First-principles data

Formula & Space group & System & Method & Remark & Result \\
\hline
LuPdAl & Pnma & +1.5% uniaxial strain along [001] & HISS & - & mean density of states in a window of roughly ±0.4 eV centred on E_F 0.324 states/eV per atom; elastic strain energy 0.968 meV/atom; applied uniaxial stress (σ > 0 for tension) 1.062 GPa \\
holmium polonide (HoPo) & I4/mmm & +3% biaxial strain in the (001) plane, other dimensions held & DFT-PBEsol & doubtful: the cells may be in different spin or electronic states, so their differences needn't come from the stated change & mean density of states in a window of roughly ±0.4 eV centred on E_F 2.679 states/eV per atom; largest local spin magnetic moment μ_spin 3.313 μ_B; elastic strain energy 30.51 meV/atom \\
ordered HfWS0.5Se3.5 & P3m1 & - & hybrid DFT (HSE06) & - & mean density of states in a window of roughly ±0.4 eV centred on E_F 0.216 states/eV per atom \\
Ga2Al6N4Sb3As & Cm & +4.5% uniaxial strain along [010] & optB88-vdW & - & mean density of states in a window of roughly ±0.4 eV centred on E_F 0.182 states/eV per atom \\